Calculated properties

Compound, Space group, Case, Functional, Remark, Surface formation energy [J m-2]
Mg2Ag2In (100), "P4/mbm, tetragonal", 11.3 Å thick layer, PET-OMat-S (machine-learned potential), -, 0.74
Fr2RbLuF6 (110), "Fm-3m, cubic", 13.6 Å thick layer, HISS, doubtful: it includes the strain energy of another functional's geometry, 0.23
Ta3MoGa2C2 (11-20), "P3m1, trigonal", 4.6 Å thick layer, vdW-DF3-opt1, doubtful: it includes the strain energy of another functional's geometry, 2.76
Nb8Ge (110), "Fmmm, orthorhombic", 8.3 Å thick layer, HISS, doubtful: it includes the strain energy of another functional's geometry, 2.40
L21 TaNi2Ga (110), -, 4.2 Å thick layer, SevenNet-l3i5 (machine-learned potential), -, 1.33
V2MoO6 (100), "P42/mnm, tetragonal", 9.3 Å thick layer, PET-OMat-S (machine-learned potential), -, 1.11
TaPd5Zn4, P4/mmm, "(110) surface, 6.0 Å film", PBEsol, -, 1.79
Ta5Mo3, C2/m, "(010) surface, 4.8 Å film", HSE06, doubtful: it includes the strain energy of another functional's geometry, 3.28
Sc3AuO6, P-1, "(100) surface, 12.7 Å film", MS-B86bl, doubtful: it includes the strain energy of another functional's geometry, 1.25
Y2FeNiGe4, Amm2, "(010) surface, 6.1 Å film", HSE06, doubtful: it includes the strain energy of another functional's geometry, 0.84
TiCuSb, I4/mmm, "(100) surface, 11.6 Å film", HSE06, doubtful: it includes the strain energy of another functional's geometry, 1.26
Au3GeSb (010), "P-1, triclinic", 6.2 Å thick layer, vdW-DF2, doubtful: it includes the strain energy of another functional's geometry, 0.29
V5Ge, Cmmm, "(010) surface, 12.2 Å film", r2SCAN, -, 3.19
Ru2Co (11-20), "P-6m2, hexagonal", 7.9 Å thick layer, BLYP, doubtful: it includes the strain energy of another functional's geometry, 2.36
Hf3Zn2 (110), "P4/mmm, tetragonal", 4.6 Å thick layer, HSE06, doubtful: it includes the strain energy of another functional's geometry, 1.87
Y4SnC2Bi (11-20), "P-6m2, hexagonal", 9.0 Å thick layer, HSE06, doubtful: it includes the strain energy of another functional's geometry, 1.20
TaNb2As, I-4, "(100) surface, 10.3 Å film", BEEF-vdW, doubtful: it includes the strain energy of another functional's geometry, 2.24
Pt2B (010), "Pnnm, orthorhombic", 8.4 Å thick layer, r²SCAN+SOC, -, 2.08
YScPt2 (110), "Fm-3m, cubic", 4.8 Å thick layer, HSE06, doubtful: it includes the strain energy of another functional's geometry, 1.01
Co3PtCu3 (11-20), "R3m, rhombohedral", 5.1 Å thick layer, PBEsol, -, 2.16
Fe2Pt (001), "I41/amd, tetragonal", 5.6 Å thick layer, MACE-MPA-0 (machine-learned potential), -, 1.78
In2Al3As5, Cm, "(010) surface, 6.2 Å film", HSE06, -, 0.72
HgZn3S4 (11-20), "P3m1, trigonal", 7.7 Å thick layer, LDA, doubtful: it includes the strain energy of another functional's geometry, 0.46
MgPt2Zn2Ga2 (11-20), "R-3m, rhombohedral", 4.3 Å thick layer, HSE06, doubtful: it includes the strain energy of another functional's geometry, 1.05